Task: estimate the r2SCAN+U result for a (001)-oriented Y₂Co(SO₄)₂(TeO₃)₂ surface in P1̄, #2 (Y-terminated, with O beneath).
Answer: surface energy γ 0.81 J m-2

Q: What does hybrid DFT (HSE06) give for Al_Hf–Mg_Hf in hafnium oxide (HfO₂) in Pca2₁, #29 (remark: the host may rearrange around Al_Hf–Mg_Hf(-1))?
A: The metastable ε(-/2-) − Ev is 2.03 eV and the metastable Ec − ε(-/2-) is 4.05 eV.

Task: estimate the hybrid DFT (HSE06) result for Ge on Y's site next to Hf on Y's site in cubic Y2O3 in Ia-3 (remark: shallow levels aren't counted).
Answer: highest charge state in which the defect is stable 2 e and q_min (most negative stable charge) -2 e

Task: estimate the r2SCAN with HSE06 band edges result for V_O in yttrium niobate (YNbO₄) in C2/m, #12 (site 4i at 0.13 0 0.97) (remark: further charges may be stable; By its imaginary polar vibration the perfect crystal would distort at 0 K, and these numbers are for the undistorted form).
Answer: unpaired electron number in the q = +2 state 0.00, unpaired electron number in the q = +1 state 1 and unpaired electron number in the q = 0 state 2

Task: estimate the hybrid DFT (HSE06) result for a (105)-oriented Ag₃InAl₂Se₆ surface in I4̄, #82 (Ag-terminated, with AgSe beneath, from the bulk band edges).
Answer: ionisation energy 6.20 eV

Task: estimate the DFT (r2SCAN) result for the (101) surface of BaPd2O3 in I41/amd (ending in half a plane of Pd over BaO).
Answer: energy of the lowest unoccupied surface state below the CBM 1.04 eV and mean in-plane tensile surface stress 0.6 N/m

Task: estimate the hybrid DFT (HSE06) result for N_O in orthorhombic perovskite strontium stannate in Pnma, #62 (site 8d at 0.22 0.54 0.72).
Answer: ε(+/0) − Ev 1.29 eV, Ec − ε(+/0) 2.24 eV, ε(0/-) − Ev 2.35 eV and Ec − ε(0/-) 1.18 eV

Task: estimate the r2SCAN on a learned potential's paths result for Zn vacancy hopping in ilmenite-type zinc metatitanate in R3̄, #148 (ion charge: 2, path: the easiest).
Answer: diffusion energy barrier 0.77 eV

Q: What does DFT (r2SCAN) give for N migration by the interstitial mechanism in Ga2O3 (β-phase, charge +1, unpaired electrons: 2) (remark: If the spin changes on the way, to 0 unpaired electrons, the barrier in r2SCAN could be as low as 1.16 eV, or lower if opposite spins part; If the spin changes on the way, to 0 unpaired electrons, the barrier in HSE06 could be as low as 1.17 eV, or lower if opposite spins part; In r2SCAN, in the smaller cell, this record's own spin lies at only 1.11 eV at the highest saddle of the path with 0 unpaired electrons; this method missed its lab check)?
A: The Em along [0 1 0] is 1.80 eV.

Task: estimate the DFT (r2SCAN) result for an isolated Bi solute atom in MnP-type nickel monosilicide in Pnma, #62 (remark: it replaces Si).
Answer: solution energy at the solubility limit 2.61 eV and change in volume on solute incorporation 14.0 Å³ per solute atom

Task: estimate the r2SCAN with HSE06 band edges result for V_Sr in Sr₅Ge₂N₆ in C2/c, #15 (site 8f at 0.16 0.41 0.72, in equilibrium with the phases into which the crystal would decompose) (remark: further charges may be stable).
Answer: formation energy E_f of the defect with charge -1 for a Fermi level at the top of the valence band 5.04 eV and formation energy E_f of the defect with charge -2 for a Fermi level at the top of the valence band 5.83 eV

Task: estimate the DFT (r2SCAN) result for the (111) surface of CoAl6 in Cmcm (ending in Al over Al, Al and Al).
Answer: outward relaxation of surface Al atoms relative to the slab center -0.17 angstrom

Task: estimate the PBE0 result for Mg on Zr's site next to interstitial F in monoclinic ZrO2 in P21/c (remark: Mg_Zr–F_i can rearrange into a lower defect; F_i can rearrange into a lower defect).
Answer: binding energy ((Mg_Zr–Fᵢ)³⁻ formed from Mg_Zr²⁻ + Fᵢ⁻, positive if bound) -0.04 eV

Q: What does r2SCAN+U give for a neutral Cu vacancy in CuFeO(PO4) in Pnma (Cu-rich)?
A: The change in total magnetic moment is 1 μB.

Q: What does DFT (r2SCAN) give for ScFeC₂ in P4/nmm, #129?
A: The net spin moment is 0.00 μB per atom.

Task: estimate the DFT (r2SCAN) result for neutral V_Gd in Gd₂RuO₆ in C2/c, #15 (site 4e at 0 0.63 0.25, Gd-rich).
Answer: defect formation enthalpy ΔHf 11.29 eV

Q: What does hybrid DFT (HSE06) give for V_O–Hᵢ in rutile titanium dioxide in P4₂/mnm, #136 (remark: sensitive to the host's soft mode; the atom fills the vacancy; shallow levels aren't counted)?
A: The q_min (most negative stable charge) is 0 e.

Task: estimate the DFT (r2SCAN) result for neutral V_Zr in Zr₅Ga₂C₃ in R3̄m, #166 (site 6c at 0 0 0.19, Zr-rich).
Answer: defect formation enthalpy ΔHf 5.28 eV

Q: What does DFT (r2SCAN) give for a (112̄)-oriented KBe₂B₃O₇ surface in C2/c, #15 (KBeO-terminated, with Be beneath)?
A: The outward relaxation of surface O atoms relative to the slab center is 0.11 angstrom, the outward relaxation of surface Be atoms relative to the slab center is -0.42 angstrom and the outward relaxation of surface K atoms relative to the slab center is -0.06 angstrom.

Q: What does DFT (r2SCAN) give for a dilute Bi solute in TaCr2 in P63/mmc (remark: it replaces Cr; with a chemical potential of 0.0 eV for the replaced atom)?
A: The solution energy E_sol (elemental solute reference) is 2.18 eV.

Q: What does DFT (r2SCAN) give for a (011)-oriented Zr₃NiPt₂ZnAl₂ surface in Amm2, #38 (terminated by a half layer of Zn, with ZrNiAl beneath and, on the other side, terminated by a half layer of Zn, with Pt beneath)?
A: The mean surface excess energy per unit area is 2.06 J m-2 and the tensile surface stress averaged over both faces and all in-plane directions is 0.9 N/m.

Q: What does DFT (r2SCAN) give for a (011)-oriented Ir₃B₂ surface in Imma, #74 (terminated by Ir (out of IrB), with Ir beneath)?
A: The WF is 5.27 eV.

Task: estimate the r2SCAN with HSE06 band edges result for a vanadium substitutional on Zn in ZnInPS in R3m, #160.
Answer: zero-phonon transition energy for electron capture by the q = +1 defect 0.94 eV, reorganization energy for electron capture by the q = +1 defect 0.36 eV, average phonon energy ⟨ħω⟩ for electron trapping at a defect of charge +1 27 meV, lower limit of the Huang-Rhys parameter for electron capture at q = +1 13.1, classical barrier for nonradiative electron capture in the +1 charge state 0.23 eV and free-to-bound emission peak (radiative electron capture, initial q = +1) 0.58 eV

Q: What does r2SCAN with HSE06 band edges give for K on Ba's site in Ba3Sc4O9 in R-3m (site 6c at 0 0 0.42) (remark: further charges may be stable)?
A: The ε(0/-) − Ev is 0.58 eV and the Ec − ε(0/-) is 4.38 eV.